1. amorphous In-Ga mixed oxide with a molar In-to-Ga ratio of 1:5, Ga atom (bonded to 4 O; 3.70 Å from the defect) at interstitial H (charge -1; as H on metal; nearest metals Ga at 1.6 Å, Ga at 2.9 Å, In at 3.4 Å, In at 3.4 Å and Ga at 3.5 Å): HSE06 on r2SCAN geometries (remark: such values missed their lab check; a learned potential made the glass; usually not the lowest form at this charge) quadrupole coupling C_Q of ⁷¹Ga 11.8 MHz
2. NiSi (Pnma), C-O pair (C off-centre on a vacant Ni site and O off-centre on a vacant Ni site), MnP type structure, 96-site supercell, 2.59 Å apart, on lattice sites 3.85 Å apart, sharing 2 host neighbours, C beside 4 Si and 1 Ni, O beside 3 Si: RPBE on rescaled r2SCAN geometries (remark: not checked against measurements; may include binding to the vacancies beside the guests; the interaction reaches far, so further shells and periodic images may matter) binding energy (positive if they attract) 0.163 eV
3. clean RuO₂(110), ordered monolayer of the carboxylic acid C13H26O2 (R-COOH → RCOO* + H*, R = dodecyl, H* on a surface anion), grafting density 5.1 molecules/nm², 2 per simulation cell: optB88-vdW on rev-vdW-DF2 geometries (remark: not checked against measurements; r2SCAN+rVV10's magnetism here may be an artefact; noisy by about 0.05 eV) work function of the uncoated surface 5.75 eV
4. amorphous Ga-Zn mixed oxide with a molar Ga-to-Zn ratio of 2:1, Ga atom (with a share of the trapped electrons; neighbours O at 1.86, 1.88 and 2.03 Å; nearest metal Ga at 2.55 Å; 1.73 Å from the defect) at an O vacancy holding one H (charge -1; as H on metal; the missing O was bonded to 3 Ga; nearest metals Ga at 1.6 Å, Ga at 1.7 Å, Ga at 2.2 Å, Zn at 3.3 Å and Ga at 3.5 Å): LAK on r2SCAN geometries (remark: such values missed their lab check; a learned potential made the glass; metals trap two of the electrons) quadrupole coupling C_Q of ⁷¹Ga 24.4 MHz, field-gradient asymmetry η 0.56
5. Al₇BN₈ (Cm, no. 8), Ir atom occupying an Al lattice site, ordered-alloy cell, site 4b, N coordination number 4, mean interatomic distance to these N atoms 1.90 Å: DD-RSH-CAM (remark: a charge may not be stable) highest stable charge 4 e
6. gas-phase dissociative ionization e⁻ + LaCp2H → LaCpH + Cp⁺ + 2 e⁻: r2SCAN-D4//ωB97X-D3(BJ) (remark: not checked against measurements) thermochemical threshold energy at 0 K 12.29 eV
7. ScAl₇N₈ (Cm, no. 8), Cd atom occupying an Al lattice site, chemically ordered alloy, 2a site, 4 N neighbors, mean bond length 1.91 Å, elemental reservoirs: rev-vdW-DF2 with HSE06 band edges (remark: not converged with the cell's size; not checked against measurements) formation energy with Fermi level in mid gap 4.39 eV, most stable charge with Fermi level in mid gap -1 e
8. alpha-quartz SiO₂ (P3₂21, no. 154), Zr atom occupying a Si lattice site complexed with a C atom occupying a Si lattice site, charge +1, spin 1/2, about C1 symmetry, nucleus: O with 2 Si at 1.60 to 1.63 Å, 2.52 Å from the atom with the most spin: DFT-HSE06 net p spin on the atom (in its PAW sphere) 0.056 electrons
9. a-In–Ga–Zn–O with cation ratio In:Ga:Zn = 2:1:3, Zn atom (bonded to 4 O at 1.97 to 2.05 Å), no defects, quench #5: HSE06 on r2SCAN geometries (remark: such values missed their lab check; a learned potential made the glass) quadrupole coupling C_Q of ⁶⁷Zn -10.8 MHz
10. aqueous oxidation of the Si-H bond of SiH(CH3)2-H (a cluster model of hydrogen-rich SiC or SiCO) by HO2⁻, single-step oxidation in 1 M etchant, 3 extra water molecules treated explicitly: PBE0-D3(BJ)/SMD//B3LYP-D4 (remark: this method missed its lab check; the change with temperature is unreliable) log10 of the Eyring rate per bond in s⁻¹ (80 °C, 1 mol/L of etchant) 0.0
11. corundum (Al₂O₃), Pt at an interstitial site, total magnetization (μB): 0 for q = +2, 1 for q = +1: HSE06 + one-dimensional multiphonon theory (remark: other routes probably dominate; such values missed their lab check badly, and real capture can be far faster) direct multiphonon capture cross-section at 300 K (electron capture at charge +2) 2.9e-23 cm², direct multiphonon capture cross-section at 150 K (electron capture at charge +2) 8.1e-24 cm², direct multiphonon capture cross-section at 450 K (electron capture at charge +2) 1.4e-22 cm², direct multiphonon capture coefficient at 300 K (electron capture at charge +2) 5.4e-16 cm³/s, activation energy of the capture cross-section near 300 K (electron capture at charge +2) 0.08 eV, direct multiphonon capture cross-section at 300 K (hole capture at charge +1) 1.1e-24 cm²
12. the gas-phase protolysis Ti(CH3O)3Cl + CH3OH → Ti(CH3O)4 + HCl: ωB97X-D3(BJ) activation entropy at 298 K and 1 bar (from separated reactants, singlet path) -161.3 J/(mol K), zero-point contribution to the activation enthalpy (from separated reactants, singlet path) -8.6 kJ/mol
13. clean Al(111) surface, band of the symmetric Si-C stretch of CH3 bonded to Si (one mode per cell) at the reacting site after the step SiMe3(NMe2) → SiMe3* + NMe2*, 1.1 nm² surface cell: DFT-PBEsol (remark: not checked against measurements; the product may have lower forms) infrared intensity (per cell, field normal to the surface) 7.2 km/mol
14. Si (Fd-3m), interstitial Si at the 90° Shockley partial, Burgers vector 1/6⟨112⟩, line along ⟨110⟩, glide plane (111), core structure: glide set, with the single-period reconstruction, one defect per 15.4 Å of line: HSE06 on r2SCAN geometries (remark: the same calculation in r2SCAN missed its lab check; may include the metastable core's own relaxation) binding energy to the dislocation (positive if they attract, Fermi level at mid-gap, charge 0 at the core and +2 in the bulk) 1.99 eV, binding energy to the dislocation (positive if they attract, charge 0) 2.29 eV, binding energy to the dislocation (positive if they attract, charge -1) 2.42 eV
15. amorphous In-Ga-Zn oxide (In:Ga:Zn = 3:1:1), H atom (neighbours Zn at 1.67 Å (which has 3 O), Zn at 2.00 Å (4 O); nearest O at 2.68 and 2.69 Å) at an O vacancy holding one H (charge 0; as H on metal; the missing O was bonded to 1 In and 3 Zn; nearest metals Zn at 2.0 Å, Zn at 2.0 Å, In at 2.2 Å, Zn at 2.8 Å and In at 3.0 Å): HSE06 on r2SCAN geometries (remark: not checked against measurements; a learned potential made the glass; it may ionize in a larger cell; this form is never the stable one in HSE06) isotropic ¹H hyperfine coupling 81.3 MHz, principal ¹H hyperfine value (smallest in size) 78.7 MHz, principal ¹H hyperfine value (middle in size) 79.4 MHz, principal ¹H hyperfine value (largest in size) 85.7 MHz
16. MoCp2Cl2 adsorbed on Mo(110) precovered with 6.8 Cl per nm², supercell area of 1.75 nm²: optB88-vdW//rev-vdW-DF2 (remark: the same calculation in rev-vdW-DF2 missed its lab check on clean surfaces; an adsorbed state may be short-lived) adsorption energy (negative if bound) -1.64 eV
17. adsorbed CH₃C(CH₃)NH on Al-terminated NiAl(100): rev-vdW-DF2 (remark: this method missed its lab check on binding energies) harmonic free energy of adsorption at 10 Pa (200 °C) -1.08 eV, harmonic free energy of adsorption at 10 Pa (300 °C) -0.78 eV, harmonic free energy of adsorption at 10 Pa (400 °C) -0.49 eV
18. periclase (MgO), Mg vacancy defect complexed with a N atom occupying an O lattice site, charge -1, spin 1, about C2v symmetry, nucleus: O with 6 Mg at 2.09 to 2.11 Å, 3.01 Å from the atom with the most spin, mean of 2 alike: PBEsol on HSE06 geometries (remark: the sign means little, as η is near 1) quadrupole coupling eQVzz/h of ¹⁷O -0.35 MHz
19. amorphous Ga-Zn mixed oxide with a molar Ga-to-Zn ratio of 1:5, O atom (bonded to 1 Ga and 2 Zn; 2.76 Å from the defect) at an O vacancy (charge +2; the missing O was bonded to 2 Ga and 1 Zn; nearest metals Ga at 2.1 Å, Zn at 2.6 Å, Zn at 3.0 Å, Ga at 3.3 Å and Zn at 3.4 Å): DFT-r2SCAN (remark: such values missed their lab check; a learned potential made the glass) quadrupole coupling C_Q of ¹⁷O 6.52 MHz, field-gradient asymmetry η 0.79
20. bare Ta(110) surface, ordered monolayer of the thiol C18H38S (R-SH → RS* + ½ H2, R = octadecyl), grafting density 5.21 molecules/nm², 2 per simulation cell: BEEF-vdW on rev-vdW-DF2 geometries (remark: this kind of calculation missed its lab check; such changes were mostly too negative) change in work function on coating -2.53 eV
21. W (Im3̄m, no. 229), substrate-free layer, 1.12 nm thick, parallel to the (110) plane, slab of 5 atomic layers, ordered H adlayer (7 atoms/nm²) on the top surface, 300 K, transport along [001]: PBEsol on rescaled r2SCAN geometries (remark: not checked against measurements) ballistic conductance per width (Fermi level shifted by -0.2 eV) 13.8 G₀/nm, ballistic conductance per width (Fermi level shifted by -0.1 eV) 14.5 G₀/nm, ballistic conductance per width (Fermi level shifted by +0.1 eV) 16.5 G₀/nm, ballistic conductance per width (Fermi level shifted by +0.2 eV) 16.7 G₀/nm
22. Al(N(CH3)2)2(acac) adsorbed on Al/Cu-terminated θ-CuAl2(101), acac: acetylacetonate: detailed balance with unit sticking on r2SCAN+rVV10//rev-vdW-DF2 (remark: the same calculation in rev-vdW-DF2 missed its lab check on binding energies) log10 of the desorption rate constant in s⁻¹ (200 °C) -6.1, log10 of the desorption rate constant in s⁻¹ (300 °C) -1.5, log10 of the desorption rate constant in s⁻¹ (400 °C) 1.6
23. clean Ru(0001) surface, band of the Ru-O stretch of O bonded to Mo and Ru (the lower in wavenumber of 2 such; one mode per cell) at the reacting site before the step MoO2Cl* → MoO2* + Cl* (earlier: MoO2Cl2 dissociates at its bond to Cl), 1.0 nm² surface cell: rev-vdW-DF2 (remark: such values missed their lab check in r2SCAN+rVV10) harmonic wavenumber 377 cm-1
24. a-In–Ga–Zn–O with cation ratio In:Ga:Zn = 1:2:1, O atom (bonded to 1 In, 1 Ga and 2 Zn at 1.88 to 2.48 Å), no defects, quench #6: DFT-r2SCAN (remark: such values missed their lab check; a learned potential made the glass; the sign means little, as η is near 1) quadrupole coupling C_Q of ¹⁷O -1.90 MHz, field-gradient asymmetry η 0.99